Simulation summary

Formula  Case  Theory  Remark  Principal ¹¹⁹Sn hyperfine coupling constant of smallest magnitude [MHz]  ¹¹⁹Sn hyperfine A-tensor eigenvalue with the second-largest absolute value [MHz]  A(¹¹⁹Sn) principal value (largest in magnitude) [MHz]
cassiterite (tin(IV) oxide)  Ca incorporated on the Sn sublattice (CaSn), charge +1, spin 3/2, about Cs symmetry, nucleus: Sn with 6 O at 2.00 to 2.11 Å, 2.09 Å from the atom with the most spin  hybrid DFT (HSE06)  the ground state is unsure; the isotropic part lacks core polarization  112  113  114